Computed values

r2SCAN meta-GGA predicts that neutral V_Al (site 5 of 7) in Al7P3As4 [R3m, no. 160] (42 atoms per supercell, pure elements as reference) has a formation energy E_f of 4.61 eV.

GGA-PBEsol gives Sn_In (next to 11 Ag and 1 In) in In3Ag13 [Amm2, no. 38] (1-in-6 replacement) a D(E) averaged from about 0.4 eV below to about 0.4 eV above E_F of 0.265 states/eV per atom.

DFT-LDA gives Zn_Ga in AlGa2In2Sb5 [I-4m2, no. 119] (1-in-6 replacement) (remark: doubtful: it includes the strain energy of another functional's geometry) a substitutional energy of 0.45 eV.

EAM (force field) gives a (101) slab of Cu2Pd3 [P4/mmm, no. 123] (10.8 Å thick) an E_surf of 1.76 J/m2.

HSE06 hybrid DFT gives a sheet of TlHCl2 [P21/m] (3 layers) an electron affinity (EA) of 3.14 eV.

r2SCAN meta-GGA gives a (110) slab of WTaSi4 [P4/mmm, no. 123] (4.6 Å thick) a D(E) averaged from about 0.2 eV below to about 0.2 eV above E_F of 0.615 states/eV per atom.

GGA-PBEsol predicts that a (100) slab of GaZnCa6 [I4/mmm, no. 139] (10.5 Å thick) (remark: doubtful) has a D(E) averaged from about 0.2 eV below to about 0.2 eV above E_F of 0.866 states/eV per atom.

r2SCAN meta-GGA predicts that RbCsH2Cl4 [I422, no. 97] has a V/N of 28.4 Å³ per atom.

MACE-MPA-0 (machine-learned potential) gives Ti2NbSb [P4/mmm] a formation energy of -0.33 eV per atom.

r2SCAN meta-GGA gives the (010) surface of Al3BNP3 [Cm] (8.7 Å film) an ionization energy of 5.36 eV.

GGA-PBEsol predicts that neutral Br_i in AgLaFr2Br6 [Fm-3m, no. 225] (40-atom simulation cell) has a calculated max. energy gap near E_F of 2.927 eV and a calculated energy separation between the highest filled and lowest empty states of 0.000 eV.

DFT-LDA gives a (110) slab of AgLaCaTe3 [P2_1/m, no. 11] (7.7 Å thick) an electron affinity (EA) of 3.68 eV.

GGA-PBEsol gives a (100) slab of Hg4CdTe5 [I-4m2, no. 119] (6.9 Å thick) an ionization energy of 4.91 eV.

HSE06 hybrid DFT predicts that P_S (8-fold site) in NpS2 [P4/nmm, no. 129] (1-in-16 replacement) has a cell spin magnetic moment of 30.99 μB and a largest local spin magnetic moment μ_spin of 3.520 μB.

HSE06 hybrid DFT predicts that a slab cut parallel to the (001) plane of In2NiCa (≈8 Å thick, In → Cd substitution at the outermost In sites) has a work function of 3.85 eV.

GW (G0W0@PBEsol) gives neutral Se_Te (site 1 of 3) in Ga8Te3SeS4 [P1, no. 1] (32-atom simulation cell) a calculated max. energy gap near E_F of 1.775 eV and a calculated energy separation between the highest filled and lowest empty states of 1.775 eV.

optB86b-vdW gives a neutral Al-on-Nb antisite in NbMnFeAl [F-43m] (32-atom cell, from the pure elements) (remark: doubtful: it includes the strain energy of another functional's geometry) a formation energy E_f of 0.21 eV.

HSE06 hybrid DFT predicts that RuCoZr2Si2 [C2/m, no. 12] (remark: doubtful: it includes the strain energy of another functional's geometry) has a ΔH_mix relative to ZrCoSi (Cmcm) and ZrRuSi (Cmcm) of -11.21 meV atom⁻¹.

GGA-PBEsol gives chalcopyrite CdSiSb2 a V/N of 29.9 Å³ per atom.

DFT-LDA gives Cu_Si in 1T-silicon ditelluride (1-in-9 replacement) (remark: doubtful: it includes the strain energy of another functional's geometry) a substitutional energy of 0.48 eV.

r2SCAN meta-GGA gives the (11-20) surface of TaVB4 [P6/mmm] (7.6 Å film) a work function of 4.94 eV.

HSE06 hybrid DFT gives NaScIn2Cl6 [R3] a calculated max. energy gap near E_F of 4.282 eV and a calculated energy separation between the highest filled and lowest empty states of 4.282 eV.

B1WC gives Ruddlesden-Popper Ba2SnO4 [I4/mmm] a calculated max. energy gap near E_F of 4.239 eV and a calculated energy separation between the highest filled and lowest empty states of 4.239 eV.

SevenNet-0 (machine-learned potential) gives the (100) surface of Sc4CNO2 [I4/mmm] (11.2 Å film) an E_surf of 1.00 J/m2.